elementary step Si(CH3)2* → SiCH3* + CH3* over Al/Cu-terminated η2-CuAl(001) with lattice axes ordered b < c < a by rev-vdW-DF2 (remark: this method missed its lab check) → Ea from the adsorbed reactant 0.79 eV
Te-doped GaAlAs2 (P-4m2, 1.56% of As sites substituted, 3.4×10²⁰ cm⁻³), long-range-ordered alloy, regularly spaced neutral dopants, constrained to the pristine r2SCAN cell, no SO coupling by TASK on r2SCAN geometries (remark: not checked against measurements) → ΔEV on doping (host-core aligned) -0.023 eV, VBM spectral weight 99 %, Te contribution to the valence band maximum 1.0 %, CBM shift upon doping, with host-core alignment -0.030 eV, unfolded spectral weight of the conduction band minimum 99 %, Te contribution to the conduction band minimum 1.0 %
MgZn3Se4 (P-43m), Ru on Mg's site, an ordered alloy by G0W0 from r2SCAN + r2SCAN relaxation energies (remark: less sure for a partly filled d or f shell; the host's gap may be too narrow; not converged with the cell's size; not checked against measurements) → double donor level (+2/+1) above Ev 0.97 eV
bare Rh(111), ordered monolayer of the carboxylic acid C7HF5O2 (R-COOH → RCOO* + ½ H2, R = pentafluorophenyl) by r2SCAN+rVV10 on rev-vdW-DF2 geometries (remark: not checked against measurements; a small difference, which magnifies errors) → differential reaction energy per molecule from 2.68 to 3.22 molecules/nm² (negative = favorable) -2.2 eV, differential reaction energy per molecule from 3.22 to 4.02 molecules/nm² (negative = favorable) -2.2 eV
cubic Sc2O3, platinum interstitial defect (Pt_i) by r²SCAN (remark: the guest may have taken a host atom's site) → shortest Pt–O bond length, q = -2 2.29 angstrom
(101)-oriented alpha-cristobalite SiO2 with 4.9 Q3 Si-OH surface sites per nm², gain peak (mostly the O-H stretch of OH bonded to Ga and Hf) in the infrared difference spectrum (after less before, reacting groups only, field normal to the surface, 20 cm-1 line width) of the step Hf-O-H* + GaMe3 → Hf-O-GaMe2* + CH4 (earlier: HfCl4 binds at O-H and loses Cl as HCl, then H2O replaces the grafted group's Cl with OH, releasing HCl (three times)), computational cell 1.6 nm² in area by r2SCAN+rVV10 (remark: such values missed their lab check in r2SCAN+rVV10; the product may have lower forms) → band position (harmonic approximation) 3863 cm^-1
GaAl7N8 (Cm), Bi on Al's site, an ordered alloy, on the 4b site with 4 N neighbours at a mean 1.89 Å by HSE (remark: spin-orbit coupling matters here, and is left out; a charge may not be stable; the host's gap may be too narrow) → acceptor level (0/-1) above Ev 4.71 eV, acceptor level (0/-1) below Ec 0.52 eV, double acceptor level (-1/-2) above Ev 4.90 eV, double acceptor level (-1/-2) below Ec 0.33 eV
diamond(111), with one H on each top C atom, after replacing 9.1 H per nm² by F, periodic surface cell, 0.88 nm² in area by r2SCAN+rVV10 (remark: this method missed its lab check on level shifts) → vacuum level shift relative to the unmodified surface, referenced to the electrostatic potential deep in the slab 2.59 eV
CuAu-I ordered InGaAs2 (P-4m2), S on As's site next to interstitial H, an ordered alloy, in its lowest form at each charge by r²SCAN (remark: the pair may not be bound; not checked against measurements) → transition level (+2/0) above Ev 0.07 eV, dε(+2/0)/dP, referenced to the VBM -32 meV/GPa, ∂(E_CBM − ε(+2/0))/∂P 128 meV/GPa
gas-phase reaction of InF3 with CH3C(O)OH to form In(CH3C(O)O)F2 by proton transfer and HF elimination by PBE0-D3(BJ)//ωB97X-D3(BJ) (remark: the same calculation in ωB97M-V missed its lab check on activation energies; the saddle lies below the separated products) → Δ‡H at 298 K (singlet PES, referenced to separated reactants) -94.9 kJ/mol
SiC (F-43m), Ti on Si's site at the Si core of the Lomer edge dislocation, Burgers vector 1/2⟨110⟩, line along ⟨110⟩, glide plane (001), core structure: 5/7 ring, one defect per 12.3 Å of line by dielectric-dependent r2SCAN hybrid on r2SCAN geometries (remark: the same calculation in r2SCAN missed its lab check in Si; the crystal between the cell's cores is strongly sheared) → binding energy to the dislocation in charge state 0 (positive = attractive) 1.28 eV
freestanding (101)-oriented Hf0.5Zr0.5O2 thin film 8 cation layers thick, cut from the ferroelectric orthorhombic Pca2_1 phase, polar axis [001], Hf planes alternating with Zr planes, O → 2 F substitution at a coverage of 3 per 37 Å² on each surface by r2SCAN on r2SCAN+rVV10 geometries (remark: not checked against measurements; includes the effect of the field from its faces' net charge; the bare film is only metastable; it may have no barrier to the lower form; only metastable) → formation energy of the F-substituted slab from the clean slab and HF with loss of H2O, per O replaced by 2 F (negative if favourable) -2.273 eV